Computed values

Compound & Space group & System & Functional & Remark & Result \\
\hline
MoVS$_2$Se$_2$ & No. 187 & S$_{Mo}^{0}$ defect, 24-atom supercell & revPBE & - & density of electronic states g(E) within roughly 0.4 eV on either side of the Fermi level 0.346 states/eV per atom; spin polarization near E$_F$ -7.87 %; net magnetic moment of the simulation cell (spin only) 3.784 μB; largest atomic spin magnetic moment 0.981 μB \\
WO$_3$ & No. 129 & Nb$_{W}$ defect, 1-in-8 doping, with -1% equibiaxial strain parallel to (001) & DFT-PBE & doubtful: it includes the strain energy of another functional's geometry & energy of substitution 0.10 eV \\
HfTiVN$_3$ & No. 156 & O$_{N}$ defect (next to 3 Hf and 3 Ti), 8.33% O doping & DFT-PBEsol & - & density of electronic states g(E) within roughly 0.4 eV on either side of the Fermi level 0.493 states/eV per atom \\
MgGeO$_3$ & No. 12 & - & DFT-r2SCAN & doubtful & hole eff. mass (directional harmonic avg.) 3.024 m_0 \\
ordered Hf$_{0.25}$Ti$_{0.75}$O$_2$ & No. 21 & N$_{O}$ defect (site 2 of 3), 1-in-24 replacement & DFT-PBEsol & - & unit-cell edge length a 5.407 Å; length of lattice vector b 9.828 Å; unit-cell edge length c 5.416 Å; average distance from the dopant site to its 3 nearest neighbors 2.049 Å; ΔV/V (per-atom volumes) 0.285 % \\
ordered BiSbS$_{0.5}$TeSe$_{1.5}$ & No. 6 & - & PET-OMAD-S+D3(BJ) (machine-learned potential) & - & isotropic shear modulus μ (Hill approximation) 22.72 GPa; Hill Young's modulus E$_H$ 58.38 GPa; highest Γ-point phonon frequency of the simulation cell 225.1 cm-1; energy relative to the composition-weighted average of Bi$_2$Sb$_2$STe$_5$ and Bi$_2$Sb$_2$SSe$_5$ in their Pm forms 13.05 meV atom⁻¹ \\
W$_2$MoSi$_6$ & No. 21 & - & PW91 & doubtful: it includes the strain energy of another functional's geometry & formation enthalpy -0.28 eV/atom \\
Na$_6$SbBi & No. 187 & V$_{Na}^{0}$ defect (next to 1 Bi, 7 Na and 3 Sb), 24-atom supercell, elemental reference states & MACE-MPA-0 (machine-learned potential) & - & E$_{form}$ 0.65 eV \\